Calculated properties

Task: estimate the rev-vdW-DF2 result for Hf(HN(CH3)2)(N(CH3)2)CpN adsorbed on Hf/N-terminated HfN(100) (remark: some starts fell apart, so it may be short-lived).
Answer: longest Hf-C bond length in the adsorbate 2.44 Å and maximum C–C bond distance in the adsorbate 1.57 Å

Task: estimate the HSE result for selenium-site phosphorus (P(Se)) in alpha-GeSe (remark: may be too deep; not checked against measurements).
Answer: transition level ε(-/0) measured from the VBM 0.05 eV and transition level ε(-/0) measured down from the CBM 1.31 eV

Q: What does r2SCAN+rVV10 give for V_O near the GeO2/Ge(001) interface (5.1 Å into the amorphous GeO2 from interface 2, total charge 0, reaction: Ge-Ge + a free H atom → Ge• + H-Ge, or a bridge of H) (remark: one path at one site in one model; the start was held apart, and is no minimum; may include a change elsewhere in the stack; not checked against measurements)?
A: The ΔE_IS vs. the neutral site and an isolated H atom is -0.20 eV.

Task: estimate the PBEsol ΔSCF on r2SCAN+rVV10 geometries result for an F atom (bonded to W, and to Ta of the surface; F-W 2.10 Å, F-surface Ta 2.13 Å; one of 4 alike) of intact adsorbed WF6 on uncovered, distorted (100) face of TaN in its cubic phase (coverage = 0.65/nm2) (remark: its lab check passed, but had no case like this; the thin slab distorts; the surface is metastable, as it has a lower form; a lower magnetic state wasn't used; the slab is probably too thin, so it may be 0.4 eV off; a bond of the surface opens).
Answer: F 1s BE (vs. E_F, one-point calibration to experiment) 685.32 eV